Simulation summary

crystal, symmetry, method, result
rhombohedral Ca2Fe2Ni15, R-3m, r2SCAN, Drude plasma frequency 3.45 eV; Fermi velocity v_F (rms) 2.65 ×10⁵ m/s; interconnect figure of merit ρλ 15.5 ×10⁻¹⁶ Ω m²; lowest Drude plasma frequency 3.41 eV; highest plasma frequency ω_p in any direction 3.52 eV; ρλ along the most favorable axis 14.1 ×10⁻¹⁶ Ω m²
Ni4Cu7Zn, P-1, r2SCAN, average QTAIM atomic volume of Ni 11.3 Å³; average QTAIM atomic volume of Cu 11.1 Å³; average QTAIM atomic volume of Zn 10.9 Å³